Computed values

HfPd2Ni in I4/mmm | DFT (r2SCAN) | calculated E_g: 0.00 eV
Cu2CdSiSeTe3 in Cm, -1% [100] uniaxial strain | hybrid DFT (HSE06) | calculated E_g: 1.28 eV
InScAu2Si2 in P-6m2 | hybrid DFT (HSE06) | calculated E_g: 0.00 eV
CsRbMg2As2 in P4mm | rSCAN | calculated E_g: 1.58 eV